Simulation summary

At the HISS level, O vacancy near the amorphous La$_{2}$O$_{3}$/amorphous HfO$_{2}$ interface (4-coordinated site (all Hf) in amorphous HfO$_{2}$, 2.2 Å away from interface 2) (remark: one site in one model; a metastable level in HSE06; the glass itself may hold the carrier; the defect moves or rebonds away from this site; not converged with the cell's size; a lower structure may be missing; the same calculation in HSE06 missed its lab check) shows a transition level above valence band of amorphous La2O3 (+2/+1) of 4.49 eV. At the DFT-HSE06 level, O vacancy decorated with 2 F atoms near the amorphous La$_{2}$O$_{3}$/amorphous SiO$_{2}$ interface (1.8 Å from interface 1 on the amorphous La$_{2}$O$_{3}$ side) (remark: one site in one model; a metastable level; includes a wider rearrangement of the stack; involves a charge at which the stack's own anions bond to each other; this method missed its lab check) shows a transition level above valence band of amorphous La2O3 (+2/+1) of 2.14 eV.